First-principles data

| Compound | Space group | Method | Formation energy from the elements [eV/atom] |
|---|---|---|---|
| manganese germanium nitride | Pna21 | HSE06 hybrid DFT | -0.4 |
| FePt4Cd | P4/mmm | r2SCAN meta-GGA | -0.3 |
| Hf16Ni31InAl16 | I-4m2 | r2SCAN meta-GGA | -0.6 |
| Re3B4 | P63/mmc | r2SCAN meta-GGA | -0.2 |
| Mg2GeTe4 | Pnma | r2SCAN+rVV10 | -0.6 |
| ScGa6 | P4/nbm | r2SCAN meta-GGA | -0.2 |
| ordered Sr0.5Ca0.5BeO2 | I-4 | r2SCAN+rVV10 | -2.9 |
| Re3Al2B | P4132 | r2SCAN meta-GGA | -0.1 |